DFT results

* (01-12) magnesium sulphide surface (R3m), outermost layer a half-occupied layer of Mg, subsurface S, Mg and S, from the bulk band edges: r²SCAN electron affinity 2.70 eV
* (102) BaV<sub>3</sub>O<sub>8</sub> surface (P-1), outermost layer a half-occupied layer of O, subsurface O, from the bulk band edges: r2SCAN+U electron affinity 5.11 eV
* (100) ordered BeGeAs<sub>0.5</sub>P<sub>1.5</sub> surface (C2), outermost layer a half-occupied layer of AsP, subsurface BeGe, from the bulk band edges: r²SCAN electron affinity 4.50 eV
* (010) selenium monosulfide surface (Fddd), outermost layer S, subsurface 2 Se, from the bulk band edges: r2SCAN+rVV10 electron affinity 4.07 eV
* (010) strontium orthostannate surface (Cmce), outermost layer O, subsurface Sr, from the bulk band edges: r²SCAN electron affinity 0.87 eV
* (110) Cu<sub>2</sub>CdSnTe<sub>3</sub>S surface (Cm), outermost layer a half-occupied layer of Cd, subsurface Te, from the bulk band edges: HSE electron affinity 4.46 eV
* (001) stannite-type Cu<sub>2</sub>FeGeSe<sub>4</sub> surface, outermost layer a half-occupied layer of Cu, subsurface 2 Se, from the bulk band edges: HSE electron affinity 4.10 eV
* (10-14) SnSb<sub>2</sub>Te<sub>4</sub> surface (R-3m), outermost layer Te, subsurface Sb, from the bulk band edges: HSE electron affinity 4.17 eV
* Sr5SeS4 (C2/m), (010) surface, ending in Sr5SeS4 over Sr5SeS4, from the bulk band edges: HSE electron affinity 1.88 eV
* Cu3PSe4 (Pmn21), (100) surface, ending in CuPSe2 over Cu2Se2, from the bulk band edges: HSE electron affinity 4.78 eV
* Ca3AsBr3 (Pm-3m), (310) surface, CaAs (out of CaAsBr) termination above half a plane of Ca2Br2, CaAs (out of CaAsBr) and Ca2Br2, from the bulk band edges: HSE electron affinity 2.48 eV
* (101) ordered CuGa<sub>0.5</sub>Al<sub>0.5</sub>Te<sub>2</sub> surface (I-42m), outermost layer Te, subsurface Cu, Te and Al, from the bulk band edges: r2SCAN+rVV10 electron affinity 4.85 eV
* (01-12) yttrium carbodiimide surface (R-3c), outermost layer N, subsurface C, from the bulk band edges: r²SCAN electron affinity 2.15 eV
* CuRuF6 (P-1), (10-1) surface, ending in half a plane of F over 2 F and CuRu, from the bulk band edges: r²SCAN electron affinity 6.91 eV
* (100) orthorhombic lithium vanadium oxyphosphate surface, outermost layer O, subsurface O<sub>2</sub>P, from the bulk band edges: HSE electron affinity 4.19 eV
* (10-10) BaZn<sub>2</sub>F<sub>6</sub> surface (P-31m), outermost layer a half-occupied layer of BaF<sub>2</sub>, subsurface Zn, from the bulk band edges: r²SCAN electron affinity 2.27 eV
* (001) low-temperature 4H-strontium manganite surface, outermost layer a half-occupied layer of SrO, subsurface O and Mn, from the bulk band edges: HSE electron affinity 3.31 eV
* (110) CuGaTeSe surface (Cc), outermost layer Te, subsurface Ga, from the bulk band edges: HSE electron affinity 3.94 eV
* (100) HgCd<sub>2</sub>S<sub>3</sub> surface (Cmc2<sub>1</sub>), outermost layer CdS, subsurface HgS, from the bulk band edges: HSE electron affinity 4.77 eV
* (100) CuGaGeTe<sub>4</sub> surface (I-4), outermost layer 2 Te, subsurface CuGaGe, from the bulk band edges: HSE electron affinity 3.98 eV
* (10-1) FeP<sub>3</sub>O<sub>11</sub> surface (C2/c), outermost layer O, subsurface O, from the bulk band edges: HSE electron affinity 6.65 eV
* (001) orthorhombic yttrium orthoferrite surface, outermost layer O, subsurface 2 O and Y, from the bulk band edges: HSE electron affinity 2.41 eV
* (010) Sr<sub>3</sub>MgGe<sub>2</sub> surface (Ibam), outermost layer Sr, subsurface Ge, from the bulk band edges: r²SCAN electron affinity 1.72 eV
* (131) Ca<sub>6</sub>Se<sub>5</sub>S surface (C2/m), outermost layer Ca<sub>6</sub>Se<sub>5</sub>S, subsurface Ca<sub>6</sub>Se<sub>5</sub>S, from the bulk band edges: r2SCAN+rVV10 electron affinity 2.48 eV
* UPd2S4 (I41/a), (101) surface, S termination above 3 Pd, from the bulk band edges: HSE electron affinity 4.63 eV
* (010) Sr<sub>4</sub>Hf<sub>3</sub>SnO<sub>12</sub> surface (P-1), outermost layer 2 O, subsurface SrO, from the bulk band edges: r²SCAN electron affinity 1.68 eV
* (221) La<sub>3</sub>VO<sub>6</sub> surface (Cmc2<sub>1</sub>), outermost layer 2 O, subsurface O and LaVO<sub>2</sub>, from the bulk band edges: r2SCAN+U electron affinity 1.71 eV
* (110) half-Heusler DyNiBi surface, outermost layer DyNiBi, subsurface DyNiBi, from the bulk band edges: HSE (remark: 4f levels left out) electron affinity 3.29 eV
* (102) AgCuAl<sub>2</sub>Se<sub>4</sub> surface (I-42m), outermost layer Se, subsurface AgCuAl<sub>2</sub>Se<sub>2</sub>, from the bulk band edges: r²SCAN electron affinity 4.23 eV
* (11-20) SnNb(PO<sub>4</sub>)<sub>3</sub> surface (R3c), outermost layer 4 O, subsurface P and 2 P, from the bulk band edges: r²SCAN electron affinity 7.21 eV
* (10-11) neodymium(III) perchlorate surface (P6<sub>3</sub>/m), outermost layer O (out of 4 O), subsurface O (out of ClO), O (out of ClO), Cl (out of ClO), O, Cl (out of ClO), 3 O (out of 4 O) and O, from the bulk band edges: r²SCAN (remark: 4f levels left out) electron affinity 3.52 eV
* (103) Sr<sub>2</sub>Cu<sub>2</sub>ZnO<sub>2</sub>S<sub>2</sub> surface (I4/mmm), outermost layer Sr, subsurface Cu, from the bulk band edges: HSE electron affinity 1.30 eV